crystal; symmetry; case; theory; remark; result
rhombohedral CsNa2RhCl6; R-3; keeping the CsAg2RhCl6 lattice; HSE06; -; theoretical energy gap 3.75 eV
trigonal VMoSSe3; P3m1; -; rVV10; -; net magnetization 0.16 μB/atom
Na2Li2HfO4; C2/m; -; PBEsol; without LO-TO splitting; ω_max(Γ) 632 1/cm
hexagonal manganese mononitride; P-62m; -; LDA; -; net magnetization 0.14 μB/atom
triclinic RbSnAlF6; P1; -; WC; doubtful: it includes the strain energy of another functional's geometry; E_form -2.96 eV atom⁻¹
rhombohedral Au2In3Sn; R3m; -; r2SCAN; -; average volume per atom 24.0 Å^3/atom
NaBeSb; P4/nmm; -; PBEsol; doubtful; static dielectric constant 15.6
InAl3P2As2; R3m; at 6 GPa; PBEsol; -; "softest optical mode frequency at q = 0 (negative if unstable) 42.70 1/cm; relative permittivity ε_r (electronic contribution, averaged over directions) 9.245; n_∞ (orientational average) 3.041; signed birefringence (n_ε − n_ω) 0.029"